First-principles data

DFT (PBEsol) gives monoclinic (P21/c) HfO2 with Sn on 12.5% of the cation sites (stress-free, one quasi-random Hf28Sn4O64 cell) (remark: not checked against measurements) an energy relative to the polar Pca21 phase of -49.5 meV per formula unit.

DD-r2SCAN gives Si on N's site next to a vacancy of N in beta-Si3N4 (P63/m) (on the N site with 3 Si neighbours at a mean 1.74 Å and the N site with 3 Si neighbours at a mean 1.74 Å, net spin 0 μB at charge 0 and 1 μB at charge -1, in a metastable form at charge 0) (remark: one charge is never the lowest (negative U); such values missed their lab check) an emission width at 0 K (electron capture at charge 0) of 0.51 eV and an emission width at 0 K (hole capture at charge -1) of 0.49 eV.

rev-vdW-DF2//r2SCAN+rVV10 predicts that an inhibitor layer of phenylphosphonic acid (bound by PhPO3H2 → PC6H6O3* + ½ H2) on bare Mo(110) (1.54 nm² cell) (remark: r2SCAN+rVV10 missed its lab check on layers' densities and losses) has a reaction energy per added molecule (from 0 to 0.7 per nm²) of -4.83 eV, a reaction energy per added molecule (from 0.7 to 1.3 per nm²) of -4.88 eV, a reaction energy per added molecule (from 1.3 to 2 per nm²) of -5.11 eV and a reaction energy per added molecule (from 2 to 2.6 per nm²) of -1.32 eV.

RPBE on rescaled PBEsol geometries gives an unsupported nanowire of diameter 0.66 nm with its axis along [110], made of CoAl (Pm3̄m) (Al₆Co₆ per period, 12 atoms in total) (remark: this method missed its lab check on elements' work functions) a work function of 4.21 eV.

r2SCAN meta-GGA gives an indium–lithium defect pair (In_Si–Liᵢ) in Si (lowest-energy configuration for each charge state) a lowest principal value of the elastic dipole (positive if it expands the crystal) (charge 0) of 9.4 eV, a middle principal value of the elastic dipole (positive if it expands the crystal) (charge 0) of 9.4 eV and a highest principal value of the elastic dipole (positive if it expands the crystal) (charge 0) of 11.8 eV.

r2SCAN meta-GGA gives SiC (F4̄3m) ([111] tensile deformation with full transverse and shear relaxation) a strain energy (at 15% tensile strain) of 299.9 meV/atom and a strain energy (at 17.5% tensile strain) of 375.8 meV/atom.

r2SCAN ΔSCF on r2SCAN+rVV10 geometries gives a Ti atom (in Cl2Ti; bonded to 2 Cl, and to 4 Ir of the surface) of the adsorbed product of the step TiCl3* → TiCl2* + Cl* (earlier: TiCl4 dissociates at its bond to Cl) on bare Ir(111) (coverage 0.98 per nm²) (remark: its lab check passed, but had no case like this; its calibration, in a metal, may not carry over; the product may have lower forms; less sure for a transition metal in a compound) a core-level Ti 2p3/2 binding energy (from the Fermi level, calibrated to one measured line) of 454.76 eV.

r2SCAN meta-GGA predicts that an O atom (bonded to 3 In; to 3 In and 1 Zn without the defect; 2.76 Å from the defect) at an O vacancy holding one H (charge -1; as H on metal; the missing O was bonded to 1 In and 3 Zn; nearest metals In at 1.9 Å, Zn at 1.9 Å, Zn at 2.3 Å, Zn at 2.4 Å and Zn at 3.6 Å) in amorphous In-Zn oxide (In:Zn = 1:2) (remark: not checked against measurements; a learned potential made the glass; it may ionize in a larger cell; metals trap two of the electrons, and in HSE06 such forms are almost never as stable as charge +1; without the cell's charged background, about 0.2 eV higher per unit of positive charge; with the core hole its sign may differ) has an initial-state O 1s binding-energy shift (relative to its element's mean in the defect-free film) of 0.00 eV and an initial-state O 1s binding-energy shift (relative to the same atom without the defect) of -0.12 eV.

transition-state theory on optB88-vdW//r2SCAN+rVV10 gives the reaction MoCl5 → MoCl4* + Cl* at a full inhibitor layer of butanal (bound by butanal → C4H7O* + ½ H2; 5.6 per nm²), less one molecule per cell, on bare TiN(100) (1.78 nm² cell, gas at 10 Pa) (remark: not checked against measurements; from a constrained structure, not a true saddle; its electronic state is in doubt; the adsorbed precursor is ionized, so this holds only at about one per cell; with estimated vibrations) a log10 of the rate constant of the reaction from the adsorbed state in s⁻¹ (400 °C) of 6.8.

LC-ωPBE-D3(BJ)/SMD//B3LYP-D4 predicts that the attack of aqueous HF that severs the Zn–O bond of Zn(OH)(H₂O)₂–OZn(OH)(H₂O)₂ (a molecular model of indium, gallium, zinc or tin oxides such as IGZO or ITO) (3 additional explicit water molecules, 1 M etchant, alternative to the lowest pathway found, incoming group binds to the metal first) (remark: this method missed its lab check; the metal has fewer neighbors than in many solids, so may react far more easily than its film; the metal may hold too few waters; ωB97M-V's barriers on metals are below measured ones; forms with a further bridge, which can be much lower, were left out) has a Gibbs energy barrier at 25 °C (largest rise from the reactants or any minimum reached first) of 44.8 kJ/mol.

r2SCAN meta-GGA gives an O atom (bonded to 2 Ga; 2.30 Å from the defect) at an O vacancy holding two H (charge +2; as one H on metal and a hydroxyl; the missing O was bonded to 2 In and 2 Zn; nearest metals In at 1.9 Å, In at 2.1 Å, Zn at 2.4 Å, Zn at 3.1 Å and Ga at 3.6 Å) in amorphous InGaZnO4 of low density (5.53 g/cm³) (remark: such values missed their lab check; a learned potential made the glass) a quadrupole coupling C_Q of ¹⁷O of -5.98 MHz and a field-gradient asymmetry η of 0.69.

PBEsol on HSE06 geometries predicts that the model's 2 Si atoms bonded to three Si and one H in the Si in a stack of HfO₂/Si(001) stack (remark: atoms' shifts narrowly missed their lab check; one small model of the interface; the frozen core made Si's shifts 12% too large in test molecules) has a mean initial-state Si 2p binding-energy shift (relative to the mean line inside the Si) of -0.05 eV, a lowest initial-state Si 2p binding-energy shift (relative to the mean line inside the Si) of -0.19 eV and a highest initial-state Si 2p binding-energy shift (relative to the mean line inside the Si) of 0.09 eV.